{"formula": "monoclinic ZrO2", "sg": "P21/c", "case": "vacancy of O next to interstitial H, charge -1, on the O site with 4 Zr at 2.15 to 2.27 Å", "xc": "r²SCAN", "remark": "such values missed their lab check", "initial-state O 1s binding-energy shift from the perfect crystal (one atom 2.4 Å from the defect's centre, the lower in value of 2 sorts there) [eV]": -0.34, "initial-state O 1s binding-energy shift from the perfect crystal (one atom 2.4 Å from the defect's centre, the higher in value of 2 sorts there) [eV]": -0.15, "initial-state O 1s binding-energy shift from the perfect crystal (one atom 2.7 Å from the defect's centre) [eV]": -0.12, "initial-state O 1s binding-energy shift from the perfect crystal (one atom 2.8 Å from the defect's centre) [eV]": -0.18, "initial-state O 1s binding-energy shift from the perfect crystal (one atom 2.9 Å from the defect's centre) [eV]": -0.13, "initial-state O 1s binding-energy shift from the perfect crystal (one atom 3.0 Å from the defect's centre) [eV]": -0.01}
{"formula": "first intermediate in the aqueous cleavage of the Si-O bond of Si(OSiH3)(OH)2-OSiH3 (a cluster model of SiO2) by acetic acid", "case": "3 further explicit waters, etchant at 1 mol/L, associative path; at this point: adduct", "xc": "ωB97M-V/SMD//B3LYP-D4", "Si-O Wiberg bond order (bond to the leaving group)": 0.54, "intrinsic atomic orbital charge on the central Si [e]": 1.86, "intrinsic atomic orbital charge on the leaving O [e]": -0.98}
{"formula": "GaAl7N8", "sg": "Cm, monoclinic", "case": "silicon at the aluminum position (Si_{Al}), ordered alloy, 4b site with 4 N nearest neighbors at an average distance of 1.89 Å, chemical potentials set to those of the pure elements", "xc": "rev-vdW-DF2 with HSE06 band edges", "remark": "not checked against measurements", "formation energy with Fermi level in mid gap [eV]": 0.56, "most stable charge with Fermi level in mid gap [e]": 1}
{"formula": "the gas-phase reaction In(OMe)3 + H2S → In(OMe)2(SH) + MeOH", "xc": "transition-state theory on ωB97M-V//PBE0-D3(BJ)", "remark": "not checked against measurements; the reactants first form a complex; the barrier from the reactants' complex may be much higher; at the collision or kT/h limit", "log10 of the rate per molecule in s⁻¹ under 100 Pa of the co-reactant (200 °C)": 6.8}
{"formula": "gas-phase reaction SiCl3CH3 → SiCl2CH2 + HCl", "xc": "ωB97M(2)//PBE0-D3(BJ)", "remark": "the same calculation in ωB97M-V missed its lab check on main-group barriers", "activation enthalpy at 298 K (one step) [kJ/mol]": 347.3}
{"formula": "amorphous InGaZnO4", "case": "Ga atom (with a share of the trapped electrons; neighbours O at 1.91 and 1.98 Å; nearest metal Zn at 2.57 Å; 2.39 Å from the defect) at an O vacancy holding one H (charge -1; as H on metal; the missing O was bonded to 3 In and 1 Ga; nearest metals In at 2.1 Å, In at 2.3 Å, Ga at 2.4 Å, In at 2.6 Å and Ga at 3.7 Å)", "xc": "r²SCAN", "remark": "a learned potential made the glass; metals trap two of the electrons, and in HSE06 such forms are almost never as stable as charge +1", "gain of s electrons in the atom's sphere (relative to the same atom without the defect)": 0.32}
{"formula": "hcp Ru(0001) / melt-quenched Ti2ON (thickness ≈ 10 Å) / hcp Ru(0001) trilayer", "case": "ensemble mean of 3 small samples, stack listed upward from the bottom, close-packed rows parallel", "xc": "r²SCAN", "remark": "this method missed its lab check; a learned potential made the glass; the film is partly ordered", "rigid work of separation (at the weakest rigid cut) [J/m²]": 3.58, "relaxed work of separation (at the weakest rigid cut) [J/m²]": 1.72}
{"formula": "In-Ga-Zn oxide (amorphous, 1:1:2 metal atomic ratio)", "case": "Ga atom (bonded to 4 O; 3.11 Å from the defect) at an O vacancy (charge +2; the missing O was bonded to 1 In, 1 Ga and 2 Zn; nearest metals Zn at 1.8 Å, In at 2.3 Å, Zn at 2.5 Å, Zn at 3.0 Å and Ga at 3.1 Å)", "xc": "LAK on r2SCAN geometries", "remark": "such values missed their lab check; a learned potential made the glass; includes a lasting rearrangement of the glass; the sign means little, as η is near 1", "quadrupole coupling C_Q of ⁷¹Ga [MHz]": -19.9}
{"formula": "In-Ga-Zn oxide (amorphous, 2:2:1 metal atomic ratio)", "case": "O atom (of a hydroxyl; neighbours In at 2.17 Å (which has 5 O), In at 2.30 Å (6 O), In at 2.52 Å (6 O); H at 0.992 Å; 0.99 Å from the defect) at interstitial H (charge -1; as a hydroxyl; nearest metals In at 2.6 Å, Ga at 2.7 Å, In at 2.8 Å, In at 2.9 Å and In at 2.9 Å)", "xc": "r2SCAN ΔSCF", "remark": "a learned potential made the glass; the structure isn't a minimum in HSE06; metals trap two of the electrons, and in HSE06 such forms are almost never as stable as charge +1; includes a lasting rearrangement of the glass; without the cell's charged background, about 0.2 eV higher per unit of positive charge", "core-level O 1s binding-energy shift (relative to its element's mean in the defect-free film) [eV]": 0.61}
{"formula": "zircon-type HfSiO4", "case": "aluminum at the silicon position (Al_{Si}), charge +1, spin 1, about C2 symmetry, nucleus: Si with 4 O at 1.62 to 1.63 Å, 3.27 Å from the atom with the most spin, mean of 2 alike", "xc": "HSE", "remark": "a lower, rearranged state exists; the isotropic part lacks core polarization", "principal ²⁹Si hyperfine value (smallest in size) [MHz]": 1.41, "principal ²⁹Si hyperfine value (middle in size) [MHz]": 1.94, "principal ²⁹Si hyperfine value (largest in size) [MHz]": 2.14}
{"formula": "Br on Se's site in free-standing monolayer 2H-WSe2", "xc": "r2SCAN+rVV10 + spin-orbit coupling", "remark": "such values missed their lab check", "transition level above valence band (+1/0) [eV]": 0.87, "transition level below conduction band (+1/0) [eV]": 0.54, "transition level relative to the vacuum level (+1/0) [eV]": -4.21, "transition level above valence band (0/-1) [eV]": 1.49, "transition level below conduction band (0/-1) [eV]": -0.08, "transition level relative to the vacuum level (0/-1) [eV]": -3.60}
{"formula": "clean Au(111)", "case": "reaction MoCl5 → MoCl4* + Cl* (dissociative adsorption), surface cell area 1.16 nm²", "xc": "transition-state theory on r2SCAN+rVV10", "remark": "this method missed its lab check on barriers", "log10 of the rate constant of crossing the barrier in s⁻¹ (from the adsorbed state, 100 °C)": 7.4, "log10 of the rate constant of crossing the barrier in s⁻¹ (from the adsorbed state, 200 °C)": 8.5, "log10 of the rate constant of crossing the barrier in s⁻¹ (from the adsorbed state, 300 °C)": 9.2, "log10 of the rate constant of crossing the barrier in s⁻¹ (from the adsorbed state, 400 °C)": 9.6}
{"formula": "HfBr4 adsorbed on dried amorphous SiO2, with strained, exposed Si and 1.4 free OH per nm²", "case": "coverage 0.69 per nm², reacted: split into HfBr3 (on O and Si) and Br (on Si), 1 Br-Hf bond opened", "xc": "ωB97M-V//r2SCAN+rVV10", "remark": "the same calculation in r2SCAN+rVV10 missed its lab check; one small patch, and a learned potential made the glass; the surface is metastable, as it has a lower form; other products may be lower", "reactive adsorption energy from the gas (negative if exothermic) [eV]": -3.72}
{"formula": "clean Mo(110)", "case": "band of the up-and-down vibration of H bonded to three Mo (mixed with the in-plane vibration of H bonded to three Mo; 2 modes per cell) at the reacting site after the step H2 → H* + H* (H2 dissociates at a bond to H), 1.1 nm² supercell", "xc": "GGA-PBEsol", "remark": "such values missed their lab check in r2SCAN+rVV10; the product may have lower forms", "harmonic wavenumber (intensity-weighted mean) [cm-1]": 1177}
{"formula": "orthorhombic Ta3N5", "case": "chromium at the tantalum position (Cr_{Ta}), 8f site, 6-fold N coordination, ⟨d⟩ = 2.09 Å", "xc": "DD-RSH-CAM", "distance from the Cr atom to its nearest neighbour, N (charge +1) [Å]": 1.82, "displacement of the Cr atom from the lattice site (charge +1) [Å]": 0.05, "distance from the Cr atom to its nearest neighbour, N (charge 0) [Å]": 1.71, "displacement of the Cr atom from the lattice site (charge 0) [Å]": 0.11, "distance from the Cr atom to its nearest neighbour, N (charge -1) [Å]": 1.88, "displacement of the Cr atom from the lattice site (charge -1) [Å]": 0.09}
{"formula": "the reaction CH3C(CH2)OH* → CH2C(CH2)OH* + H* on Cu(111)", "xc": "harmonic transition-state theory on optB88-vdW//rev-vdW-DF2", "remark": "the same calculation in rev-vdW-DF2 missed its lab check on barriers", "log10 of the forward rate constant in s⁻¹ (200 °C)": 0.7, "log10 of the forward rate constant in s⁻¹ (300 °C)": 2.7, "log10 of the forward rate constant in s⁻¹ (400 °C)": 4.2, "log10 of the backward rate constant in s⁻¹ (300 °C, per site at unit coverages)": 7.0, "log10 of the reaction probability per collision from the gas (300 °C)": -8.0}
{"formula": "the reaction Al(CH3CH(CH2)CH3)3* + CoCl2* → Al(CH3CH(CH2)CH3)3Cl* + CoCl* on Al/Co-terminated CoAl(110)", "xc": "harmonic transition-state theory on rev-vdW-DF2", "remark": "this method missed its lab check on barriers; the program warned about an electronic state; only an estimate, as no saddle converged", "log10 of the forward rate constant in s⁻¹ (200 °C, per site at unit coverages)": 12.2, "log10 of the forward rate constant in s⁻¹ (300 °C, per site at unit coverages)": 12.1, "log10 of the forward rate constant in s⁻¹ (400 °C, per site at unit coverages)": 12.1, "log10 of the backward rate constant in s⁻¹ (300 °C, per site at unit coverages)": 11.7}
{"formula": "a-Ga-Zn-O (cation ratio Ga:Zn = 1:1)", "case": "H atom (neighbours Ga at 1.60 Å (which has 3 O), Ga at 1.97 Å (4 O); nearest O at 2.30 and 2.52 Å) at an O vacancy holding one H (charge 0; as H on metal; the missing O was bonded to 3 Ga; nearest metals Ga at 1.8 Å, Ga at 1.9 Å, Ga at 2.3 Å, Zn at 3.1 Å and Zn at 3.2 Å)", "xc": "HSE06 on r2SCAN geometries", "remark": "a learned potential made the glass; this form is never the stable one in HSE06", "net s spin on the atom (in its PAW sphere) [electrons]": 0.001}
{"formula": "IrAl", "sg": "Pm-3m, cubic", "case": "cobalt at the iridium position (Co_{Ir})", "xc": "RPBE", "local magnetic moment of the Co defect atom along the cell's [μB]": 1.12}
{"formula": "H* + TaH(CH3)3Cl* → H2* + Ta(CH3)3Cl* on Al-terminated Al3Ta(110)", "xc": "harmonic transition-state theory on RPBE//rev-vdW-DF2", "remark": "the saddle is only one stage's, and another may be higher; DFT didn't follow the whole path", "log10 of the forward rate constant in s⁻¹ (200 °C, per site at unit coverages)": 3.6, "log10 of the forward rate constant in s⁻¹ (300 °C, per site at unit coverages)": 5.3, "log10 of the forward rate constant in s⁻¹ (400 °C, per site at unit coverages)": 6.5, "log10 of the backward rate constant in s⁻¹ (300 °C, per site at unit coverages)": 0.1}
{"formula": "TaN", "sg": "P-6m2, hexagonal", "case": "WC structure, (11-20) biaxial tension, equal in-plane strains, zero out-of-plane normal stress", "xc": "GGA-PBEsol", "remark": "not checked against measurements", "ideal biaxial strength (first peak of the true stress) [GPa]": 54.3, "engineering biaxial strain at the peak stress [%]": 12}
{"formula": "cyclo[CCCH2CH2CCCH2CH2]* + O* → cyclo[CCCH2CH2CCCH2CH]* + OH* on Ir(211)", "xc": "optB88-vdW//rev-vdW-DF2", "remark": "the same calculation in rev-vdW-DF2 missed its lab check", "activation barrier from the separately adsorbed reactants [eV]": 1.66}
{"formula": "adsorbed SiH3F on Si-terminated C54-TiSi2(111)", "xc": "r2SCAN+rVV10//rev-vdW-DF2", "remark": "the same calculation in rev-vdW-DF2 missed its lab check; some starts fell apart, so it may be short-lived", "adsorption energy (negative if bound) [eV]": -0.50, "formation energy (against HF(g), SiH4(g) and H2(g)) [eV]": -1.66}
{"formula": "clean Pt(111)", "case": "ordered monolayer of the thiol C8H18S (R-SH → RS* + ½ H2, R = octyl), 1-molecule cell, 3.75 molecules/nm²", "xc": "optB88-vdW on rev-vdW-DF2 geometries", "remark": "not checked against measurements; noisy by about 0.05 eV", "work function of the uncoated surface [eV]": 5.98}